zinc-blende ZnS (uniaxial [110] strain of -0.5%) was studied in r²SCAN+D3(BJ), where its elastic strain energy equals 0.191 meV/atom and its uniaxial stress (+ tensile, − compressive) equals -0.504 GPa.
Within DFT-PBE, Mg2TiSiO6 in R3 (+3% uniaxial strain along [0001]) (remark: without LO-TO splitting) is found to have a top zone-centre optical mode of 701 cm-1.
Within DFT (r2SCAN), Zn7S4Se3 in R3m (+1.6% biaxial strain in the (0001) plane) is found to have a strain perpendicular to the (0001) plane of -0.927 %.
TiW<sub>2</sub>MoS<sub>8</sub> in P3m1, no. 156 was studied in revTPSS, where its average DOS within approximately ±0.4 eV of the Fermi level equals 0.131 states/eV per atom.